Computed values

CoAlCr2O6 (R3, #146) by GGA-PBE -> volume 9.2 Å³/atom
RbTlMo2O8 (P-3, #147) by HSE06 -> calculated band gap 4.62 eV
GdTe2 (P4/nmm, #129) by r²SCAN -> largest atomic moment 7.03 μB, size of the spin polarisation at Fermi level 5 %
V6CoSb (Pm-3, #200) by r²SCAN -> formation energy -0.10 eV/atom